DFT results

Na on Al's site in alpha-Al2O3 (R-3c) (net spin 1 μB at charge -1 and 0 μB at charge -2) was studied in DD-r2SCAN (remark: such values missed their lab check), where its 0 K emission peak width (FWHM) for capture of a CBM electron by the -1 charge state equals 0.86 eV and its free-to-bound emission linewidth at 0 K (hole capture in charge state -2) equals 0.72 eV.

Within HSE06, a substitutional sulfur atom next to an oxygen interstitial defect in diamond cubic Si (Fd-3m) (N↑ − N↓ equivalent to 1 μB at q = +1 and 0 μB at q = 0, higher-lying local minimum at q = 0) (remark: such values missed their lab check) is found to have a 0 K emission peak width (FWHM) for capture of a CBM electron by the +1 charge state of 0.06 eV and a free-to-bound emission linewidth at 0 K (hole capture in charge state 0) of 0.07 eV.

Within HSE06, chlorine at the carbon position next to vanadium at the silicon position in 4H-SiC (P63mc) (C_h plus Si_h, net spin 2 μB at charge 0, 3 μB at charge -1, metastable at charge 0) (remark: the spin is unsure; depends on the cell's size; such values missed their lab check) is found to have a free-to-bound emission linewidth at 0 K (hole capture in charge state -1) of 0.45 eV.

Within DD-r2SCAN, carbon at the oxygen position in periclase (MgO) (net magnetization 1 μB (q = +5), 0 μB (q = +4)) (remark: it has rearranged away from the named sites; one charge is never the lowest (negative U); an unsure charge correction; such values missed their lab check) is found to have a 0 K emission peak width (FWHM) for capture of a CBM electron by the +5 charge state of 0.89 eV.

Within DD-r2SCAN, hafnium at the gallium position next to a vacancy on the gallium sublattice in monoclinic Ga2O3 (Ga sites with 4 O ligands, mean bond length 1.84 Å, and 4 O ligands, mean bond length 1.84 Å, net spin moment 1 μB when the charge is -1 and 0 μB when it is -2, metastable geometry at charge -2) (remark: it has rearranged away from the named sites; one charge is never the lowest (negative U); the host also self-traps holes; such values missed their lab check) is found to have a free-to-bound emission linewidth at 0 K (hole capture in charge state -2) of 0.58 eV.

Within HSE06, carbon at the silicon position next to a vacancy on the nitrogen sublattice in β-Si3N4 (P63/m) (N site type: 3 × Si at mean 1.74 Å, spin polarization 0 μB at q = -1 and 1 μB at q = -2, metastable minimum used for q = -1) (remark: such values missed their lab check) is found to have a 0 K emission peak width (FWHM) for capture of a CBM electron by the -1 charge state of 0.64 eV and a free-to-bound emission linewidth at 0 K (hole capture in charge state -2) of 0.63 eV.

Within HISS, iridium at the aluminum position in wurtzite AlN (P63mc) (net magnetization 0 μB (q = +2), 1 μB (q = +1)) (remark: such values missed their lab check) is found to have a 0 K emission peak width (FWHM) for capture of a CBM electron by the +2 charge state of 0.57 eV and a free-to-bound emission linewidth at 0 K (hole capture in charge state +1) of 0.54 eV.

Within HISS, Sn on Hf's site next to Ta on Hf's site in monoclinic HfO2 (P21/c) (net spin 1 μB at charge 0 and 0 μB at charge -1) (remark: one charge is never the lowest (negative U); the host also self-traps holes; such values missed their lab check) is found to have a free-to-bound emission linewidth at 0 K (hole capture in charge state -1) of 0.61 eV.

An oxygen–zirconium divacancy in ordered Hf0.5Zr0.5O2 (Pc) (at an O site coordinated by 1 Hf and 2 Zr (mean distance 2.11 Å), magnetic moment 1 μB in charge state -1 and 0 μB in charge state -2) was studied in HISS (remark: one charge is never the lowest (negative U); such values missed their lab check), where its 0 K emission peak width (FWHM) for capture of a CBM electron by the -1 charge state equals 0.59 eV.